First-principles data

## Ni4TiSiO8 [F-43m], Bi substituting for Ni, 1 in 8
PBEsol results
lattice constant a: 8.329 Å
mean distance from the doped site to its 6 nearest neighbours: 2.300 Å
change in volume per atom: 6.758 %